First-principles data

According to optB88-vdW//r2SCAN+rVV10, the reaction Ru(dmbd)(CO)3 → Ru(dmbd)(CO)2* + CO (Ru(dmbd)(CO)3 = tricarbonyl(2,3-dimethylbutadiene)ruthenium) on HfO₂ (amorphous, 6.7 surface F per nm²) (lateral cell area: 1.19 nm²) (remark: r2SCAN+rVV10 missed its lab check on barriers; one patch of a glass that a learned potential made; the slab has a lower form) has an activation energy from the adsorbed state of 1.24 eV and a transition-state level, with the zero of energy at the separated reactants of 0.02 eV.

At the rev-vdW-DF2//r2SCAN+rVV10 level, the reaction Mo(cht)(CO)3 → Mo(cht)(CO)2* + CO* (and then CO leaves to the gas; Mo(cht)(CO)3 = tricarbonyl(cycloheptatriene)molybdenum) at a full inhibitor layer of pyridine (bound by pyridine → C5H4N* + ½ H2; 4.5 per nm²), less one molecule per cell, on clean TiN (100) facet (lateral cell area: 1.78 nm²) (remark: not checked against measurements; a spectator ligand has slipped on or left its metal; an unconfirmed saddle; its electronic state is in doubt) shows an activation energy from the adsorbed state of 1.99 eV.